ωB97X-D3(BJ) run on the transition state of the gas-phase protolysis Mo(CH2CHCH2)Cp(CO)2 + HBr → MoCpBr(CO)2 + CH3CHCH2, singlet path finished: d(Mo–C) of the breaking bond = 2.17 Å, MBO of the breaking Mo–C bond = 1.79, d(H–Br) of the breaking bond = 1.89 Å, MBO of the breaking H–Br bond = 0.45, length of the forming Mo–Br bond = 3.76 Å, Mayer bond order of the forming Mo-Br bond = 0.12
ωB97X-D3(BJ) run on ligand redistribution Mo(CH3)2F4(g) + Al(CH3)3(g) → Mo(CH3)3F3(g) + Al(CH3)2F(g) finished: new Mo–C bond length in the first product = 2.16 Å, BO_Mayer(Mo–C) of the new bond in product 1 = 1.05, first product's Hirshfeld charge on molybdenum = 0.91 e, length of the newly formed Al–F bond in the second product = 1.67 Å, Al-F Mayer BO (bond formed, product 2) = 1.06, Hirshfeld charge on Al in the second product = 0.65 e
ωB97X-D3(BJ) run on gas-phase ligand exchange MoO2(acac)2 + Zn(C2H5)2 → MoO2(C2H5)(acac) + Zn(C2H5)(acac), acac: acetylacetonate finished: new Mo–C bond length in the first product = 2.13 Å, BO_Mayer(Mo–C) of the new bond in product 1 = 1.04, first product's Hirshfeld charge on molybdenum = 0.90 e, length of the newly formed Zn–O bond in the second product = 1.95 Å, Zn-O Mayer BO (bond formed, product 2) = 1.01, Hirshfeld charge on Zn in the second product = 0.51 e
ωB97X-D3(BJ) run on TS for the homogeneous vapor-phase exchange of ligands that converts Mo(CH2CHCH2)4 and BH3 into MoH(CH2CHCH2)3 and BH2CH2CHCH2, step 1 of the 2-step path with 2S+1 = 1 finished: scissile Mo–C bond distance = 2.39 Å, Mayer bond index of the Mo-C bond that the reaction cleaves = 1.17, scissile B–H bond distance = 1.23 Å, Mayer bond index of the B-H bond that the reaction cleaves = 0.93, r(Mo–H) for the bond made in the reaction = 3.49 Å, Mayer bond order of the Mo–H bond formed in the reaction = 0.00